First-principles data

HISS predicts that a vacancy of Ti in rutile TiO2 in P42/mnm (net spin 1 μB at charge -1 and 0 μB at charge -2, in a metastable form at charge -2) (remark: one charge is never the lowest (negative U); depends on the cell's size) has a mass-weighted structural difference ΔQ = (Σ mi ΔR_i²)^½ between charge states -1 and -2 of 2.86 amu^½ Å and a maximum displacement of any atom between the q = -1 and q = -2 geometries of 0.22 angstrom. HSE06 gives Sc on Al's site next to a vacancy of Al in wurtzite AlN in P63mc (net spin 1 μB at charge -2 and 0 μB at charge -3, in a metastable form at charge -2) a mass-weighted structural difference ΔQ = (Σ mi ΔR_i²)^½ between charge states -2 and -3 of 1.62 amu^½ Å and a maximum displacement of any atom between the q = -2 and q = -3 geometries of 0.20 angstrom. DD-r2SCAN gives Mg on Si's site next to P on C's site in 4H-SiC in P63mc (on the quasi-cubic site of C and the quasi-cubic site of Si, net spin 2 μB at charge +1 and 1 μB at charge 0) (remark: the spin is unsure) a mass-weighted structural difference ΔQ = (Σ mi ΔR_i²)^½ between charge states +1 and 0 of 0.93 amu^½ Å and a maximum displacement of any atom between the q = +1 and q = 0 geometries of 0.07 angstrom. DD-r2SCAN predicts that a carbon substitutional on oxygen adjacent to a silicon substitutional on hafnium (CO–SiHf) in baddeleyite-type HfO2 (O site type: 4 × Hf at mean 2.20 Å, spin polarization 1 μB at q = +1 and 0 μB at q = 0) (remark: it has rearranged away from the named sites; one charge is never the lowest (negative U)) has a mass-weighted structural difference ΔQ = (Σ mi ΔR_i²)^½ between charge states +1 and 0 of 2.82 amu^½ Å and a maximum displacement of any atom between the q = +1 and q = 0 geometries of 0.16 angstrom. HSE06 gives a fluorine substitutional on oxygen (FO) in A-type La2O3 (O site with La coordination number 6 and average bond distance 2.73 Å, supercell moment 1 μB for charge 0, 0 μB for charge -1, metastable atomic arrangement for charge -1) a mass-weighted structural difference ΔQ = (Σ mi ΔR_i²)^½ between charge states 0 and -1 of 2.43 amu^½ Å and a maximum displacement of any atom between the q = 0 and q = -1 geometries of 0.08 angstrom. HSE06 gives a calcium substitutional on gallium adjacent to a gallium vacancy (CaGa–VGa) in alpha-GaN (total magnetic moment 1 μB for q = -1 and 2 μB for q = -2, metastable configuration at q = -2) (remark: one charge is never the lowest (negative U); the pair isn't bound at some charges) a mass-weighted structural difference ΔQ = (Σ mi ΔR_i²)^½ between charge states -1 and -2 of 3.25 amu^½ Å and a maximum displacement of any atom between the q = -1 and q = -2 geometries of 0.32 angstrom. HISS gives N on O's site next to interstitial H in alpha-quartz SiO2 in P3221 (net spin 1 μB at charge +1 and 0 μB at charge 0) a mass-weighted structural difference ΔQ = (Σ mi ΔR_i²)^½ between charge states +1 and 0 of 1.97 amu^½ Å and a maximum displacement of any atom between the q = +1 and q = 0 geometries of 0.19 angstrom. HISS gives an aluminum substitutional on hafnium (AlHf) in ordered Hf0.5Zr0.5O2 in Pc (total magnetic moment 2 μB for q = +1 and 1 μB for q = 0) (remark: the same atoms are lower as another defect) a mass-weighted structural difference ΔQ = (Σ mi ΔR_i²)^½ between charge states +1 and 0 of 3.39 amu^½ Å and a maximum displacement of any atom between the q = +1 and q = 0 geometries of 0.17 angstrom.